orthorhombic Li2TiNb3N6 (space group #25)
functional: r2SCAN
ΔHf: -1.34 eV/atom

BaMgHF3 (space group Cmc21)
functional: r2SCAN+rVV10
ΔHf: -3.16 eV/atom

monoclinic PdIBr (space group #14)
functional: rev-vdW-DF2
ΔHf: -0.27 eV/atom

cubic DyRhBi (space group #216)
functional: r2SCAN
ΔHf: -0.86 eV/atom

tetragonal SrPd2Zn2 (space group #139)
functional: r2SCAN
ΔHf: -0.56 eV/atom

lutetium orthoaluminate perovskite
functional: r2SCAN
ΔHf: -3.61 eV/atom

CaCu5-type YCu5
functional: r2SCAN
ΔHf: -0.20 eV/atom

Ga2Al(AsO4)3 (space group C2)
functional: HSE06
ΔHf: -1.75 eV/atom

hexagonal MgCu2Al (space group #194)
functional: r2SCAN
ΔHf: -0.19 eV/atom

hexagonal CsAgTe (space group #187)
functional: r2SCAN+rVV10
ΔHf: -0.77 eV/atom

monoclinic CsPtPb (space group #11)
functional: PBEsol
ΔHf: -0.25 eV/atom

cubic CaPt4Ge12 (space group #204)
functional: r2SCAN
ΔHf: -0.32 eV/atom

hexagonal YCuGe (space group #194)
functional: r2SCAN
ΔHf: -0.77 eV/atom

orthorhombic BaAg2Tl (space group #51)
functional: PBEsol
ΔHf: -0.25 eV/atom

Li2AuPSe4 (space group I-4)
functional: r2SCAN
ΔHf: -0.57 eV/atom

tetragonal CeCoPt4Si (space group #123)
functional: r2SCAN
ΔHf: -0.70 eV/atom

V2Al (space group I4/mmm)
functional: r2SCAN
ΔHf: -0.23 eV/atom

orthorhombic RbTlTe3 (space group #44)
functional: r2SCAN
ΔHf: -0.54 eV/atom

rhombohedral LiCaCl3 (space group #161)
functional: r2SCAN
ΔHf: -2.46 eV/atom

hexagonal Sr2(NO3)(OH)3 (space group #189)
functional: r2SCAN
ΔHf: -1.69 eV/atom

Cs2BiBr5 (space group Pnma)
functional: r2SCAN+rVV10
ΔHf: -1.49 eV/atom

monoclinic BiSiBr5 (space group #11)
functional: r2SCAN+D4
ΔHf: -0.74 eV/atom

MoPtAl (space group F-43m)
functional: r2SCAN
ΔHf: -0.25 eV/atom

monoclinic KIn(OH)4 (space group #5)
functional: r2SCAN
ΔHf: -1.39 eV/atom

monoclinic La4BiO4(SO4)(OH)S2 (space group #9)
functional: r2SCAN
ΔHf: -2.60 eV/atom

trigonal PdBe2B (space group #164)
functional: r2SCAN
ΔHf: 0.01 eV/atom

Ti2GeSi3 (space group Amm2)
functional: r2SCAN
ΔHf: -0.49 eV/atom

rhombohedral AlGeTe3 (space group #148)
functional: r2SCAN+D4
ΔHf: -0.30 eV/atom

SrCu4Se4 (space group R-3m)
functional: r2SCAN
ΔHf: -0.57 eV/atom

rock-salt YTe (space group Fm-3m)
functional: r2SCAN
ΔHf: -1.52 eV/atom

SnAsBr (space group P-3m1)
functional: r2SCAN+rVV10
ΔHf: -0.34 eV/atom

tetragonal Tl2BaTiSe4 (space group #121)
functional: r2SCAN
ΔHf: -1.26 eV/atom